Simulation summary

PBE0-D3(BJ)/SMD//B3LYP-D4 with no outer waters run on aqueous conversion of [Sr(C5H7O2)(H2O)6]⁺ (dodecahedral, singlet, ligand bound by 2 carbonyl O) to [Sr(C5H7O2)(H2O)5]⁺ (pentagonal bipyramidal, singlet, ligand bound by 2 carbonyl O), balanced by liquid water; ligand, in any protonation state: acetylacetonate (remark: not checked against measurements) finished: ΔG°(25 °C) = 3.1 kJ/mol
LC-ωPBE-D3(BJ)/SMD//B3LYP-D4 with no outer waters run on the aqueous conversion of [Sn(NH3)2(H2O)2]²⁺ (distorted seesaw, singlet) to [Sn(NH3)2(H2O)]²⁺ (trigonal pyramidal, singlet), balanced by liquid water (remark: not checked against measurements) finished: ΔG°(25 °C) = 5.7 kJ/mol
PBE0-D3(BJ)/SMD//B3LYP-D4 with no outer waters run on aqueous conversion of [MoO2(H2PO4)2(H2O)2] (distorted octahedral, singlet, ligand bound by 2 phosphoryl O, protonated at phosphoryl O ×4) to [MoO2(H2PO4)2(H2O)] (octahedral, singlet, ligand bound by 3 phosphoryl O, protonated at phosphoryl O ×4), balanced by liquid water; ligand, in any protonation state: phosphate (remark: not checked against measurements) finished: ΔG°(25 °C) = 5.6 kJ/mol
ωB97M-V/SMD//B3LYP-D4 with no outer waters run on aqueous conversion of [Bi(C2H6O7P2)(H2O)6]⁺ (dodecahedral, singlet, ligand bound by 2 phosphoryl O, protonated at alcohol O and phosphoryl O ×2) to [Bi(C2H6O7P2)(H2O)5]⁺ (pentagonal bipyramidal, singlet, ligand bound by 2 phosphoryl O, protonated at alcohol O and phosphoryl O ×2), balanced by liquid water; ligand, in any protonation state: 1-hydroxyethane-1,1-diphosphonate (remark: not checked against measurements) finished: ΔG°(25 °C) = -8.6 kJ/mol
PBE0-D3(BJ)/SMD//B3LYP-D4 with no outer waters run on aqueous conversion of [CoBr(H2O)5]⁺ (octahedral, quartet) to [CoBr(H2O)4]⁺ (trigonal bipyramidal, quartet), balancing H2O in the liquid state (remark: not checked against measurements) finished: ΔG°(25 °C) = 6.8 kJ/mol
LC-ωPBE-D3(BJ)/SMD//B3LYP-D4 with no outer waters run on aqueous conversion of [Zn(NH2OH)2(H2O)4]²⁺ (octahedral, singlet, ligand bound by 1 O on N and 1 amine N, protonated at O on N and amine N) to [Zn(NH2OH)2(H2O)4]²⁺ (octahedral, singlet, ligand bound by 1 O on NH and 1 amine N, protonated at O on N and coordinated O on N), ligand, in any protonation state: hydroxylamine (remark: not checked against measurements; a structure keeps a stray imaginary mode) finished: ΔG°(25 °C) = 24.3 kJ/mol
ωB97M-V/SMD//B3LYP-D4 with no outer waters run on aqueous conversion of [Cu(CH4N2S)(H2O)5]²⁺ (octahedral, doublet, ligand bound by 1 S) to [Cu(CH4N2S)(H2O)4]²⁺ (square pyramidal, doublet, ligand bound by 1 S), balanced by liquid water; ligand, in any protonation state: thiourea (remark: not checked against measurements; a structure keeps a stray imaginary mode) finished: ΔG°(25 °C) = -2.6 kJ/mol
PBE0-D3(BJ)/SMD//B3LYP-D4 with no outer waters run on aqueous conversion of [La(NH3)(H2O)7]³⁺ (square antiprismatic, singlet) to [La(NH3)(H2O)9]³⁺ (bicapped square antiprismatic, singlet), balancing H2O in the liquid state (remark: not checked against measurements) finished: ΔG°(25 °C) = 28.0 kJ/mol
ωB97M-V/SMD//B3LYP-D4 with 12 explicit outer waters and a learned potential's vibrations run on aqueous conversion of [CoCl(OH)(H2O)4]⁺ (octahedral, singlet) to [CoCl(OH)(H2O)4]⁺ (octahedral, quintet) (remark: not checked against measurements; unsure by about 10 kJ/mol; a species may have a lower form) finished: ΔG°(25 °C) = 23.0 kJ/mol
ωB97M-V/SMD//B3LYP-D4 with no outer waters run on aqueous conversion of [Co(C6H4O2)(H2O)4] (octahedral, quartet, ligand bound by 2 phenolic O) to [Co(C6H5O2)(OH)(H2O)2] (trigonal bipyramidal, quartet, ligand bound by 1 phenolic O and 1 phenolic OH, protonated at coordinated phenolic O), balanced by liquid water; ligand, in any protonation state: catecholate (remark: not checked against measurements) finished: ΔG°(25 °C) = 14.4 kJ/mol
ωB97M-V/SMD//B3LYP-D4 with no outer waters run on aqueous conversion of [Fe(C6H5O7)(H2O)3]⁻ (octahedral, quintet, ligand bound by 1 alcohol OH and 2 carboxyl O, protonated at coordinated alcohol O) to [Fe(C6H5O7)(H2O)2]⁻ (trigonal bipyramidal, quintet, ligand bound by 1 alcohol OH and 2 carboxyl O, protonated at coordinated alcohol O), balanced by liquid water; ligand, in any protonation state: citrate (remark: not checked against measurements) finished: ΔG°(25 °C) = 16.8 kJ/mol
PBE0-D3(BJ)/SMD//B3LYP-D4 with no outer waters run on aqueous conversion of [CdF3(H2O)2]⁻ (distorted trigonal bipyramidal, singlet) to [CdF3(H2O)4]⁻ (pentagonal bipyramidal, singlet), balancing H2O in the liquid state (remark: not checked against measurements) finished: ΔG°(25 °C) = 16.1 kJ/mol
ωB97M-V/SMD//B3LYP-D4 with 12 explicit outer waters and a learned potential's vibrations run on the aqueous conversion of [In(C3H11N2)(OH)(H2O)4]³⁺ (octahedral, singlet, ligand bound by 1 amine N, protonated at amine N) to [In(C3H11N2)(OH)(H2O)5]³⁺ (pentagonal bipyramidal, singlet, ligand bound by 1 amine N, protonated at amine N), balanced by liquid water; ligand, in any protonation state: 1,3-diaminopropane (remark: not checked against measurements; unsure by about 10 kJ/mol) finished: ΔG°(25 °C) = 37.0 kJ/mol
ωB97M-V/SMD//B3LYP-D4 with 12 explicit outer waters and a learned potential's vibrations run on the aqueous conversion of [Ga(C6H5O2)(H2O)4]²⁺ (octahedral, singlet, ligand bound by 1 phenolic O and 1 phenolic OH, protonated at coordinated phenolic O) to [Ga(C6H5O2)(H2O)5]²⁺ (octahedral, singlet, ligand bound by 1 phenolic O, protonated at phenolic O), balanced by liquid water; ligand, in any protonation state: catecholate (remark: not checked against measurements; unsure by about 10 kJ/mol) finished: ΔG°(25 °C) = 18.0 kJ/mol
r2SCAN-D4/SMD//B3LYP-D4 with no outer waters run on aqueous conversion of [Co(C4H4NO2)(H2O)5]⁺ (octahedral, quartet, ligand bound by 1 amide N) to [Co(C4H4NO2)(H2O)4]⁺ (trigonal bipyramidal, quartet, ligand bound by 1 amide N), balanced by liquid water; ligand, in any protonation state: succinimidate (remark: not checked against measurements) finished: ΔG°(25 °C) = 20.2 kJ/mol
r2SCAN-D4/SMD//B3LYP-D4 with no outer waters run on aqueous conversion of [TiF4(H2O)2]⁻ (octahedral, doublet) to [TiF4(H2O)]⁻ (trigonal bipyramidal, doublet), balancing H2O in the liquid state (remark: not checked against measurements) finished: ΔG°(25 °C) = 12.0 kJ/mol
ωB97M-V/SMD//B3LYP-D4 with 12 explicit outer waters and a learned potential's vibrations run on aqueous conversion of [Ba(NH3)(H2O)8]²⁺ (capped square antiprismatic, singlet) to [Ba(NH3)(H2O)7]²⁺ (dodecahedral, singlet), balancing H2O in the liquid state (remark: not checked against measurements; unsure by about 10 kJ/mol) finished: ΔG°(25 °C) = 3.0 kJ/mol
LC-ωPBE-D3(BJ)/SMD//B3LYP-D4 with no outer waters run on the aqueous conversion of [Ru(C2H7NO)(H2O)4]²⁺ (octahedral, singlet, ligand bound by 1 alcohol OH and 1 amine N, protonated at coordinated alcohol O) to [Ru(C2H7NO)(H2O)5]²⁺ (octahedral, singlet, ligand bound by 1 amine N, protonated at alcohol O), balanced by liquid water; ligand, in any protonation state: ethanolamine (remark: not checked against measurements) finished: ΔG°(25 °C) = 22.7 kJ/mol
ωB97M-V/SMD//B3LYP-D4 with no outer waters run on aqueous conversion of [In(C2H7NO)(OH)(H2O)3]²⁺ (distorted octahedral, singlet, ligand bound by 1 alcohol OH and 1 amine N, protonated at coordinated alcohol O) to [In(C2H8NO)(OH)2(H2O)3]²⁺ (octahedral, singlet, ligand bound by 1 alcohol OH, protonated at amine N and coordinated alcohol O), balanced by liquid water; ligand, in any protonation state: ethanolamine (remark: not checked against measurements) finished: ΔG°(25 °C) = 12.7 kJ/mol
LC-ωPBE-D3(BJ)/SMD//B3LYP-D4 with no outer waters run on aqueous conversion of [Mn(NH2OH)(H2O)5]²⁺ (octahedral, sextet, ligand bound by 1 O on N, protonated at amine N) to [Mn(NH2OH)(H2O)5]²⁺ (octahedral, sextet, ligand bound by 1 O on NH, protonated at coordinated O on N), ligand, in any protonation state: hydroxylamine (remark: not checked against measurements) finished: ΔG°(25 °C) = 12.3 kJ/mol
ωB97M-V/SMD//B3LYP-D4 with 12 explicit outer waters and a learned potential's vibrations run on aqueous conversion of [Hf(C6H4O2)(OH)3(H2O)]⁻ (octahedral, singlet, ligand bound by 2 phenolic O) to [Hf(C6H4O2)(OH)3(H2O)2]⁻ (pentagonal bipyramidal, singlet, ligand bound by 2 phenolic O), balanced by liquid water; ligand, in any protonation state: catecholate (remark: not checked against measurements; unsure by about 10 kJ/mol) finished: ΔG°(25 °C) = 5.0 kJ/mol
ωB97M-V/SMD//B3LYP-D4 with 12 explicit outer waters and a learned potential's vibrations run on the aqueous conversion of [RuF(OH)2(H2O)3]⁺ (octahedral, triplet) to [RuF(OH)2(H2O)3]⁺ (octahedral, singlet) (remark: not checked against measurements; unsure by about 10 kJ/mol) finished: ΔG°(25 °C) = 23.0 kJ/mol
ωB97M-V/SMD//B3LYP-D4 with no outer waters run on the aqueous conversion of [Ni(C2H7NO)2(H2O)2]²⁺ (octahedral, triplet, ligand bound by 2 alcohol OH and 2 amine N, protonated at coordinated alcohol O ×2) to [Ni(C2H7NO)2(H2O)3]²⁺ (octahedral, triplet, ligand bound by 2 alcohol OH and 1 amine N, protonated at coordinated alcohol O ×2), balanced by liquid water; ligand, in any protonation state: ethanolamine (remark: not checked against measurements) finished: ΔG°(25 °C) = 34.0 kJ/mol
PBE0-D3(BJ)/SMD//B3LYP-D4 with no outer waters run on the aqueous conversion of [Sn(SO4)(H2O)3] (distorted seesaw, singlet, ligand bound by 1 sulfuryl O) to [Sn(SO4)(H2O)2] (trigonal pyramidal, singlet, ligand bound by 1 sulfuryl O), balanced by liquid water; ligand, in any protonation state: sulfate (remark: not checked against measurements) finished: ΔG°(25 °C) = -0.1 kJ/mol
ωB97M-V/SMD//B3LYP-D4 with no outer waters run on aqueous conversion of [Cu(C3H2O4)(OH)(H2O)2]⁻ (square pyramidal, doublet, ligand bound by 2 carboxyl O) to [Cu(C3H2O4)(OH)(H2O)]⁻ (square planar, doublet, ligand bound by 2 carboxyl O), balanced by liquid water; ligand, in any protonation state: malonate (remark: not checked against measurements) finished: ΔG°(25 °C) = -1.3 kJ/mol
r2SCAN-D4/SMD//B3LYP-D4 with no outer waters run on aqueous conversion of [Hf(C2O4)(OH)2(H2O)3] (pentagonal bipyramidal, singlet, ligand bound by 2 carboxyl O) to [Hf(C2O4)(OH)2(H2O)2] (octahedral, singlet, ligand bound by 2 carboxyl O), balanced by liquid water; ligand, in any protonation state: oxalate (remark: not checked against measurements) finished: ΔG°(25 °C) = 1.0 kJ/mol
r2SCAN-D4/SMD//B3LYP-D4 with no outer waters run on the aqueous conversion of [Ni(C4H13N3)(H2O)3]²⁺ (octahedral, triplet, ligand bound by 3 amine N) to [Ni(C4H13N3)(H2O)]²⁺ (square planar, singlet, ligand bound by 3 amine N), balanced by liquid water; ligand, in any protonation state: diethylenetriamine (remark: not checked against measurements) finished: ΔG°(25 °C) = 41.5 kJ/mol
PBE0-D3(BJ)/SMD//B3LYP-D4 with no outer waters run on aqueous conversion of [CeF(H2O)7]³⁺ (square antiprismatic, singlet) to [CeF(H2O)6]³⁺ (pentagonal bipyramidal, singlet), balancing H2O in the liquid state (remark: not checked against measurements) finished: ΔG°(25 °C) = 10.0 kJ/mol
LC-ωPBE-D3(BJ)/SMD//B3LYP-D4 with no outer waters run on aqueous conversion of [Si(C3H5O3)(OH)3] (tetrahedral, singlet, ligand bound by 1 alcohol O, protonated at carboxyl O) to [Si(C3H4O3)(OH)2] (tetrahedral, singlet, ligand bound by 1 alcohol O and 1 carboxyl O), balanced by liquid water; ligand, in any protonation state: L-lactate (remark: not checked against measurements) finished: ΔG°(25 °C) = 2.1 kJ/mol
ωB97M-V/SMD//B3LYP-D4 with no outer waters run on the aqueous conversion of [Zn(C4H4O6)(H2O)5] (octahedral, singlet, ligand bound by 1 carboxyl O, protonated at alcohol O ×2) to [Zn(C4H4O6)(H2O)3] (octahedral, singlet, ligand bound by 1 alcohol OH and 2 carboxyl O, protonated at alcohol O and coordinated alcohol O), balanced by liquid water; ligand, in any protonation state: L-tartrate (remark: not checked against measurements) finished: ΔG°(25 °C) = -7.2 kJ/mol
r2SCAN-D4/SMD//B3LYP-D4 with no outer waters run on aqueous conversion of [YF3(OH)(H2O)2]⁻ (distorted octahedral, singlet) to [YF3(OH)(H2O)]⁻ (trigonal bipyramidal, singlet), balancing H2O in the liquid state (remark: not checked against measurements) finished: ΔG°(25 °C) = 6.7 kJ/mol
ωB97M-V/SMD//B3LYP-D4 with 12 explicit outer waters and a learned potential's vibrations run on aqueous conversion of [Hf(C2H2O3)(OH)2(H2O)3] (pentagonal bipyramidal, singlet, ligand bound by 1 alcohol O and 1 carboxyl O) to [Hf(C2H2O3)(OH)2(H2O)2] (octahedral, singlet, ligand bound by 1 alcohol O and 1 carboxyl O), balanced by liquid water; ligand, in any protonation state: glycolate (remark: not checked against measurements; unsure by about 10 kJ/mol) finished: ΔG°(25 °C) = 4.0 kJ/mol